DFT results

crystal  space group  system  measured  theory  remark  result
Cr₄Fe  C2/m, No. 12  -  -  r2SCAN meta-GGA  doubtful  V/N 11.4 Å^3/atom
Ni₄SnSiO₈  F-43m, No. 216  -  -  DFT (PBEsol)  -  bulk modulus B 195 GPa
CaGaAsO  P63mc  -  -  r2SCAN meta-GGA  doubtful: two programs disagree under PBEsol  CBM effective mass 0.29 m_0
wurtzite MgSe  -  Na_Mg, 1 out of 18  undoped MgSe (zinc blende, F-43m): band gap 4.05 eV (300 K)  HSE06 hybrid DFT  -  computed largest spacing between adjacent energy levels near the Fermi level 3.233 eV; computed HOMO-LUMO energy gap ΔEHL 0.000 eV; net spin magnetization integrated over the cell 1 Bohr magnetons; maximum atom-resolved spin moment 0.178 Bohr magnetons